Computed values

According to hybrid DFT (HSE06), LiZn2GaS4 (space group I-42m) (at 10 GPa) has an average volume per atom of 18 Å^3/atom.
At the LDA+SOC level, SnCSi6 (space group Pmm2) (remark: doubtful: it includes the strain energy of another functional's geometry) shows an energy of mixing ΔE_mix (reference states: SnSi3 and CSi3, both in space group Pmmn) of 123.4 meV atom⁻¹.